[DFT (r2SCAN)] Ti3Pt3Ge2Si (space group Imm2), (100) surface plane, d_slab = 4.2 Å (remark: doubtful: the gap is so narrow that the bands may be crossed or inverted): computed smallest direct gap = 0.166 eV
[hybrid DFT (HSE06)] CdHg2Se2Te (space group Cmc21), (110) surface plane, d_slab = 19.8 Å: computed smallest direct gap = 1.022 eV
[HISS+SOC] Pb2Sn2HgS5 (space group Cm): computed smallest direct gap = 0.984 eV
[HISS] ZnTe (space group P6422), (11-20) surface, 11.4 Å film: computed smallest direct gap = 1.425 eV; vs observed: bulk ZnTe (sphalerite, F-43m): band gap = 2.25 eV (at Γ)
[HSE12] InGeTe (space group R-3m), sheet, 2 layers: computed smallest direct gap = 0.632 eV
[hybrid DFT (HSE06)] HgTl2SnI4 (space group C2/m): computed smallest direct gap = 2.473 eV
[hybrid DFT (HSE06)] RaPo (space group Fm-3m): computed smallest direct gap = 2.193 eV
[hybrid DFT (HSE06)] Rb2WF4Cl2 (space group C2/m), (010) surface, 9.2 Å film: computed smallest direct gap = 0.273 eV
[hybrid DFT (HSE06)] LiCaAs (space group Pnma): computed smallest direct gap = 1.836 eV
[DFT (LDA)] Nb2Sn3S7Se3 (space group Cm), sheet, 1 layer (remark: doubtful: the gap is so narrow that the bands may be crossed or inverted): computed smallest direct gap = 0.319 eV
[HSEsol] Ba2SrS3 (space group P-3m1), (10-10) surface plane, d_slab = 7.6 Å: computed smallest direct gap = 3.171 eV
[DFT (r2SCAN)] CaTi2WO8 (space group C2/m), (100) surface, 7.0 Å film: computed smallest direct gap = 3.386 eV
[vdW-DF2] CdHg2SeTe2 (space group Cmc21), (010) surface, 11.7 Å film: computed smallest direct gap = 0.442 eV
[DFT-PBEsol] PbO2 (space group Pnma), (001) surface plane, d_slab = 11.3 Å: computed smallest direct gap = 0.172 eV
[DFT-PBEsol] Au2ZnAt4 (space group I-42m), (101) surface plane, d_slab = 17.1 Å: computed smallest direct gap = 0.690 eV
[HSE12s] YbBr2 (space group Pbcn), (001) surface, 10.8 Å film: computed smallest direct gap = 4.028 eV